Ba₃NiSb₂O₉ (P3̄m1, trigonal), substitutional bismuth on the antimony site (Bi_Sb), on 1 of 4 sublattice sites by r2SCAN+rVV10 -> total magnetization of the cell 2 μB, highest spin magnetic moment among all atomic sites 1.707 μB